Simulation summary

| Compound | System | Theory | Remark | Result |
|---|---|---|---|---|
| amorphous phosphosilicate with a 1:8 phosphorus-to-silicon atom ratio (represented by Si32P4O74) | reaction P=O + H2 → P(H)-OH of one molecule with one P=O bond, P=O site (1.45 Å, chosen for a low product energy): attacked P bonded to 4 O, the O of the double bond to 1 P | PBE0-D3(BJ) on r2SCAN+rVV10 geometries | the glass is a bond-switching model; the highest of 2 saddles; a higher saddle may lie on the way | calculated zone-centre energy gap of the cell at the reaction's saddle point 6.73 eV |
| a-GeSe | reaction Ge-Se + HCl → Ge-Cl + H-Se of one molecule with one Ge-Se bond, for a representative 2.4 Å Ge–Se bond, attacked Ge coordinated by 2 Se and 2 Ge, leaving Se by 2 Ge, Ge–Se–Ge angle 96° | r2SCAN+rVV10 | a learned potential made the glass; the highest of 2 saddles; the attacked bond doesn't fully break | calculated zone-centre energy gap of the cell at the reaction's saddle point 0.82 eV |
| a-Hf2Si2O5N2 | reaction Hf-O + NH3 → Hf-NH2 + H-O of one molecule with one Hf-O bond, one representative bond, d(Hf–O) = 2.03 Å, attacked Hf bound to 5 O + 1 N, leaving O to 1 Si + 2 Hf, angles to the bond at O = 84°, 131° | PBE0-D3(BJ) on r2SCAN+rVV10 geometries | a learned potential made the glass | calculated Γ-point band gap of the cell before the molecule is introduced 5.32 eV; calculated zone-center band gap of the supercell with the intact molecule next to the reaction site 5.22 eV |
| a-HfSiO4 | reaction Si-O + H2S → Si-SH + H-O of one molecule with one Si-O bond, for one 1.6 Å Si–O bond chosen for its low-energy transition state, attacked Si coordinated by 4 O, leaving O by 2 Si, Si–O–Si angle 130° | r2SCAN+rVV10 | a learned potential made the glass; the molecule splits at another bond first; the attacked bond doesn't fully break | calculated Γ-point band gap of the product supercell 4.54 eV |
| a-Al3O3N | reaction Al-O + H2 → Al-H + H-O of one molecule with one Al-O bond, single representative site, d(Al–O) = 1.84 Å, attacked Al coordination: 3 O + 1 N, leaving O coordination: 3 Al, ∠Al–O–Al = 112° and 141° to the breaking bond | PBE0-D3(BJ) on r2SCAN+rVV10 geometries | a learned potential made the glass; the molecule falls apart with no barrier | calculated Γ-point band gap of the product supercell 5.53 eV |
| a-La2Hf2O7 | reaction La-O + HF → La-F + H-O of one molecule with one La-O bond, at a representative 2.58 Å La–O bond, with the attacked La coordinated by 9 O, and the leaving O by 2 Hf and 2 La at 92°, 98° and 140° to that bond | PBE0-D3(BJ) on r2SCAN+rVV10 geometries | a learned potential made the glass; the molecule falls apart with no barrier; the attacked bond doesn't fully break | calculated Γ-point band gap of the product supercell 5.89 eV |
| amorphous InGaZnO4 | reaction Zn-O + CH3OH → Zn-OCH3 + H-O of one molecule with one Zn-O bond, at one 1.97 Å bond picked for a low transition state, with the attacked Zn bonded to 4 O, and the leaving O to 2 Zn and 2 In at angles of 84°, 113° and 166° to the bond | PBE0-D3(BJ) on r2SCAN+rVV10 geometries | a learned potential made the glass | calculated Γ-point band gap of the cell before the molecule is introduced 3.34 eV; calculated zone-center band gap of the supercell with the intact molecule next to the reaction site 3.33 eV; calculated Γ-point band gap of the product supercell 3.39 eV |